{"formula": "SiOCH, modeled as methylated amorphous SiO2 with 2.8 Si-CH3 and 1.4 OH per nm²", "case": "RuO4 adsorbed on a full inhibitor layer of acetic acid (bound by AcOH + OH* → C2H3O2* + H2O; 0.7 per nm²), 1.45 nm² cell", "xc": "HSE06-D3(BJ)//r²SCAN+rVV10", "remark": "not checked against measurements; one patch of a glass that a learned potential made; the slab may have a lower form", "molecular adsorption energy (negative if bound) [eV]": -0.67}